crystal & space group & functional & remark & mixing energy relative to Ti3Ni4Ge2Si2 and Ti3Ni4Ge2Sn2 in the Immm structure [meV/atom] \\
\hline
Ti3Ni4Ge2SnSi & #44 & GGA-PBEsol & doubtful: the cell and its end members may not have kept one structure & 2.780 \\